Calculated properties

Within optB86b-vdW, AuLiI4 (space group P21/c) is found to have a density of 5.99 g/cm³ and an energy above competing phases of -15 meV/atom. Within r2SCAN+rVV10, LaSbN2 (space group P212121) is found to have a magnetic moment of 0.00 μB per atom. Within DFT (r2SCAN), MnNiSr2O6 (space group P-3m1) is found to have a density of 5.28 g/cm³, an energy above competing phases of 27 meV/atom and a cohesive energy of 5.11 eV/atom. Within r2SCAN+rVV10, Pd3RbAs2 (space group C2/m) is found to have a calculated band gap of 0.00 eV. Within DFT (r2SCAN), TiSnO3 (space group R-3) is found to have a formation energy of -2.56 eV per atom. MgI2 (magnesium diiodide) (space group I-42d) was studied in r2SCAN+rVV10, where its density equals 3.84 g/cm³, its energy above competing phases equals 72 meV/atom and its cohesive energy equals 2.72 eV/atom. When MgI2 (P-3m1) is measured, the cohesive energy is 180 kcal/mol, or 2.602 eV per atom. When MgI2 (hexagonal, P-3m1) is measured, the density is 4.43 g/cm³. MnVSb2 (space group P-3m1) was studied in r2SCAN+rVV10, where its density equals 6.94 g/cm³, its energy above competing phases equals 47 meV/atom, its cohesive energy equals 3.71 eV/atom and its states at Fermi level equals 0.53 per eV per atom. GdFeNi4Si3 (space group P4/mmm) was studied in DFT (r2SCAN), where its magnetic moment equals 1.24 μB per atom. Within r2SCAN+U, MnCuCs2F6 (space group P42/mnm) is found to have a formation energy of -2.67 eV per atom. Li3SbS4 (lithium tetrathioantimonate) (space group Pban) was studied in r2SCAN+rVV10, where its density equals 2.59 g/cm³ and its cohesive energy equals 3.42 eV/atom. Within DFT-PBE, anticotunnite dilithium oxide is found to have a magnetic moment of 0.00 μB per atom. Within DFT-PBE, SnRb (space group C2/c) is found to have a magnetic moment of 0.00 μB per atom. CsNbTe3 (space group P63mc) was studied in DFT-PBE, where its density equals 5.30 g/cm³, its cohesive energy equals 3.61 eV/atom and its states at Fermi level equals 0.28 per eV per atom. Al2Ca3B14 (space group I4/mmm) (no spin) was studied in DFT (r2SCAN), where its density equals 2.59 g/cm³, its cohesive energy equals 5.67 eV/atom and its states at Fermi level equals 0.13 per eV per atom. TiCu2O3 (space group C2/m) was studied in hybrid DFT (HSE06), where its magnetic moment equals 0.00 μB per atom. Within r2SCAN+rVV10, FeMgCsSeS2 (space group Cmcm) is found to have a largest atomic moment of 3.46 μB, a magnetisation of 0.00 T and a lead of parallel spins over the best other order of -214.9 meV per magnetic atom. Ge2SeS (space group R3m) was studied in DD-RSH-CAM with spin-orbit coupling, where its calculated excess of the least direct gap over the band gap by DD-RSH-CAM equals 0.07 eV. Mo2BaO4 (space group C2/m) was studied in r2SCAN+U, where its largest atomic moment equals 1.73 μB, its magnetisation equals 0.00 T and its lead of parallel spins over the best other order equals -122 meV per magnetic atom. Within DFT (r2SCAN), Hg2Y (space group P6/mmm) is found to have a formation energy of -0.49 eV per atom. Within the Bethe-Salpeter equation (on r2SCAN's bands, from HSE06's gap), LiPO3 (space group I-42d) (gap: HSE06) is found to have a photon energy of the first bright exciton (counted from HSE06's gap) of 6.58 eV. defect chalcopyrite Al2CdTe4 was studied in HSEsol, where its formation energy equals -0.57 eV per atom. Within r2SCAN+rVV10, Ba7O2H7Cl3 (space group R3m) is found to have a magnetic moment of 0.00 μB per atom. Within DFT (r2SCAN), NbMnLa2O6 (space group P21/c) is found to have a largest atomic moment of 4.09 μB, a magnetisation of 0.35 T and a lead of parallel spins over the best other order of 10.8 meV per magnetic atom. AlTiRh2 (space group Fm-3m) was studied in DFT (r2SCAN), where its volume equals 14.0 Å³ per atom. FeRbCl3 (space group C2/c) was studied in r2SCAN+U, where its calculated band gap equals 2.83 eV. Within hybrid DFT (HSE06), NaTl3V2O6F2 (space group P-3m1) is found to have a calculated least direct gap of 4.31 eV. CaBeCdP2 (space group P21/m) was studied in DFT-PBE, where its density equals 3.83 g/cm³, its energy above competing phases equals 65 meV/atom and its cohesive energy equals 3.28 eV/atom. Within DFT (r2SCAN), LiFeC2N4 (space group Pnnm) is found to have a formation energy of -0.21 eV per atom. Dy2BaO4 (space group Pnma) was studied in DFT (r2SCAN), where its volume equals 15.6 Å³ per atom. Within r2SCAN+rVV10, InBa2O2N (space group Cmc21) is found to have a formation energy of -1.77 eV per atom. Within DFT (r2SCAN), Be3CuEu2Ge4 (space group P-4m2) is found to have a formation energy of -0.39 eV per atom. Within DFT-PBE, AgVO3 (silver vanadium trioxide) (space group C2/c) is found to have a magnetic moment of 0.00 μB per atom.